Computed values

crystal & system & theory & remark & result \\
\hline
N substituting for C at the interface between Ti3SiC2(0001) and 4H-SiC(0001) & 0.76×10¹⁴ per cm² & DFT-r2SCAN & an idealized interface; this method failed its lab check on Si and Ge & shift of the electron barrier (doped less clean) -0.05 eV \\
crystalline Pt in contact with a-ZrO2 & - & DFT-r2SCAN & a learned potential made the glass & work function of the parted electrode 5.743 eV; unrelaxed work of separation 1.398 J/m² \\
CoAl(110)–NaF(110) interface & - & r²SCAN+rVV10 & - & spacing 2.31 Å \\
Si(111)/La2Sn5 interface & - & r²SCAN with HSE06 band edges & this method failed its lab check & electron barrier 0.54 eV; hole barrier 0.58 eV \\
Fddd Ag2SO4(111) grown on R-3m CuAlO2(01-12) & - & r²SCAN+rVV10 & - & work of separation 1.07 J/m²; shortest distance across 1.95 Å; interface dipole -0.81 eV \\
AlSb(001)/C49-TiSi2 interface & - & r²SCAN with HSE06 band edges & this method failed a lab check: a barrier's change between two contacts on one III–V crystal; this method failed a lab check: a barrier's change between two nitrides or other such compounds on Si or Ge & electron barrier 0.89 eV; hole barrier 0.69 eV \\
I4/mmm Sr4As2O(001)/P3_121 GeO2(10-11) interface & - & r²SCAN+rVV10 with HSE06 band edges & - & valence offset (film less substrate) 4.41 eV; conduction offset (film less substrate) 0.72 eV \\
P6_3/mmc Ti3Al(0001) grown on Cmce Ga(001) & - & r²SCAN+rVV10 & - & work of separation 3.03 J/m²; shortest distance across 2.54 Å; contact potential 0.08 eV \\
Tl(0001)–BaF2(111) interface & - & r²SCAN+rVV10 with HSE06 band edges & - & electron barrier 3.00 eV \\
Cmc2_1 Bi2SiO5(100) with a Pm-3m HoRh(100) overlayer & - & r²SCAN+rVV10 with HSE06 band edges & this method failed a lab check: a barrier's change between two metals on one substrate; 4f levels left out & hole barrier 2.40 eV \\
Pm-3m K3OI(110) on Pnnm OsP2(010) & - & r²SCAN+rVV10 & - & work of separation 0.57 J/m²; shortest distance across 3.37 Å; interface dipole -3.36 eV \\
Im-3m Fe(110) grown on Ia-3 Sc2O3(110) & - & r²SCAN+rVV10 & - & shortest distance across 1.94 Å; interface dipole 2.23 eV \\
PbZrO3/BaZr0.75Ti0.25O3 on PbZrO3(001) & - & a dielectric-dependent hybrid + SOC & this method failed a lab check: barrier for electrons & electron barrier from the first layer into the second -0.168 eV \\
Pm-3m NiAl(110) on I4/mcm SrS2(100) & - & r²SCAN+rVV10 with HSE06 band edges & this method failed a lab check: a barrier's change between two metals on one substrate & electron barrier 2.05 eV; hole barrier 0.32 eV \\
AlGaN2(10-10)/OsO2 interface & - & r²SCAN with HSE06 band edges & this method failed its lab check & electron barrier 3.31 eV; hole barrier 0.87 eV \\
Al0.5625Ga0.4375As0.9375Sb0.0625/In0.25Ga0.75As on InP(001) & - & HSE06 + SOC & - & electron barrier from the first layer into the second -0.672 eV; hole barrier from the first layer into the second -0.165 eV; theoretical first layer's gap 1.445 eV; theoretical second layer's gap 0.609 eV \\
I4/mmm MoSi2(101) grown on Pnma LaAsTe(001) & - & r²SCAN+rVV10 & this method failed a lab check: work of separation & work of separation 1.29 J/m² \\
F-43m GaAs(110) grown on P2_1/m In6S7(100) & - & r²SCAN+rVV10 & - & work of separation 0.83 J/m²; shortest distance across 2.28 Å; interface dipole -0.35 eV \\
V3Sb on ZnO(10-10) & - & DFT-r2SCAN & - & interface energy -0.38 J/m² \\
Ni(111) on LaScO3(001) (orthorhombic perovskite structure) & - & r²SCAN+rVV10 with HSE06 band edges & - & electron barrier 2.50 eV \\
AlAs0.6875P0.3125/MgS0.875Te0.125 on Ge(110) & - & HSE06 + SOC & - & hole barrier from the first layer into the second 1.204 eV; theoretical first layer's gap 1.984 eV; theoretical second layer's gap 3.439 eV \\
Ba0.5Pb0.5TiO3/Y0.5Bi0.5Al0.25Sc0.75O3 heterostructure, coherently strained to (001)-oriented LSAT & - & a dielectric-dependent hybrid + SOC & - & hole barrier from the first layer into the second -0.022 eV; theoretical first layer's gap 2.378 eV; theoretical second layer's gap 4.042 eV \\
Im-3m Nb(110) grown on Fm-3m ZrO2(111) & - & r²SCAN+rVV10 & this method failed a lab check: work of separation & work of separation 2.07 J/m² \\
InP/In0.9375Ga0.0625As0.3125P0.6875 heterostructure, coherently strained to (001)-oriented InP & - & HSE06 + SOC & - & electron barrier from the first layer into the second -0.144 eV; hole barrier from the first layer into the second -0.202 eV; theoretical first layer's gap 1.384 eV; theoretical second layer's gap 1.038 eV \\
Fm-3m RbBr(100) with a P6_3/mmc C(0001) overlayer & - & r²SCAN+rVV10 with HSE06 band edges & this method failed a lab check: a barrier's change between two metals on one substrate & electron barrier 3.30 eV; hole barrier 2.06 eV \\
PtSTe on PtTe2 & - & r²SCAN+rVV10 with HSE06 band edges & this method failed a lab check: barrier for holes & hole barrier from the lower sheet into the upper 0.507 eV \\
F-43m ZnS(100) grown on I4/mmm SrO2(001) & - & r²SCAN+rVV10 & - & work of separation 0.45 J/m²; shortest distance across 2.14 Å; interface dipole 1.42 eV \\
Imma NiFe2O4(100) [spinel (110)] grown on F-43m TiNiSn(110) & - & r²SCAN+rVV10 & - & work of separation 2.72 J/m²; shortest distance across 1.80 Å; interface dipole 0.91 eV \\
Fd-3m La2Hf2O7(110) with a Pm-3m HfIr3(110) overlayer & - & r²SCAN+rVV10 with HSE06 band edges & this method failed a lab check: a barrier's change between two metals on one substrate & electron barrier 2.22 eV; hole barrier 3.68 eV \\
In3Hf on amorphous HfSiO4 & - & r²SCAN with HSE06 band edges & a learned potential made the glass; doubtful & hole barrier 4.514 eV \\
R-3m MgAl2Se4(0001) grown on I-42d MgGeP2(110) & - & r²SCAN+rVV10 & - & work of separation 0.19 J/m²; shortest distance across 3.57 Å; interface dipole -0.19 eV \\
Fm-3m CaF2(110)/Ia-3 Gd2O3(110) interface & - & r²SCAN+rVV10 with HSE06 band edges & 4f levels left out & valence offset (film less substrate) -3.03 eV; conduction offset (film less substrate) 1.07 eV \\